Computed values

We ran PBEsol on Sr2TiNbO6 in P4/mmm (+3% uniaxial strain along [100], other dimensions held) and found that its mean nearest-neighbor separation is 2.136 Å, its shortest Ti–neighbor distance in the first coordination shell is 1.973 Å and its maximum first-shell bond length around titanium is 2.039 Å.
When Cr3GeO8 in Pmmm (on the lattice of Cr3SiO8) is calculated with PBE, the mean nearest-neighbor separation is 1.881 Å and the average Ge-site bond length (6 nearest neighbors) is 1.883 Å.
We ran PBEsol on O6RuSr2Ti in P4/mmm (-2.25% (001) biaxial strain, out-of-plane dimension fixed) and found that its mean nearest-neighbor separation is 2.063 Å, its shortest O–neighbor distance in the first coordination shell is 1.898 Å and its maximum first-shell bond length around oxygen is 1.986 Å.
When Co3N in P6322 is calculated with PBEsol, the mean nearest-neighbor separation is 1.848 Å, the lattice parameter a is 4.464 Å, the unit-cell edge length c is 4.276 Å and the average Co-site bond length (2 nearest neighbors) is 1.848 Å.
We ran rev-vdW-DF2 on AlCuSb4Te8 in C2/m (+2% strain along [010], no Poisson relaxation) and found that its mean nearest-neighbor separation is 2.895 Å, its shortest Sb–neighbor distance in the first coordination shell is 2.911 Å and its maximum first-shell bond length around antimony is 3.327 Å.
We ran PBEsol on α-cristobalite GeO2 (+1% strain along [110], no Poisson relaxation) and found that its mean nearest-neighbor separation is 1.753 Å, its shortest Ge–neighbor distance in the first coordination shell is 1.753 Å and its maximum first-shell bond length around germanium is 1.756 Å.
When AuIn2 in Fm-3m is calculated with PBE, the mean nearest-neighbor separation is 2.897 Å, the lattice parameter a is 6.691 Å and the average In-site bond length (4 nearest neighbors) is 2.897 Å. Experiment gives AuIn2 (Fm-3m) a = 6.515 Å (fluorite type).
We ran PBEsol on Ag2PS4Tl in I-42m (constrained to the KAg2PS4 lattice) and found that its mean nearest-neighbor separation is 2.316 Å and its average Tl-site bond length (8 nearest neighbors) is 3.279 Å.
We ran PBEsol on zinc-blende Si0.5Ge0.5 in F-43m (+1.5% (001) biaxial strain, out-of-plane dimension fixed) and found that its mean nearest-neighbor separation is 2.422 Å, its shortest Si–neighbor distance in the first coordination shell is 2.422 Å and its maximum first-shell bond length around silicon is 2.422 Å.
We ran PBEsol on Zn5HgS6 in P3m1 (on the lattice of Cd5HgS6) and found that its mean nearest-neighbor separation is 2.483 Å and its average Zn-site bond length (4 nearest neighbors) is 2.504 Å.
When C54-Si2Ti (+2% strain along [001], no Poisson relaxation) is calculated with PBEsol, the mean nearest-neighbor separation is 2.561 Å, the shortest Ti–neighbor distance in the first coordination shell is 2.576 Å and the maximum first-shell bond length around titanium is 2.760 Å.
When HfTiVN3 in P3m1 (+1.6% biaxial strain in the (10-10) plane, other dimensions held) is calculated with r2SCAN, the mean nearest-neighbor separation is 2.145 Å, the shortest V–neighbor distance in the first coordination shell is 2.111 Å and the maximum first-shell bond length around vanadium is 2.179 Å.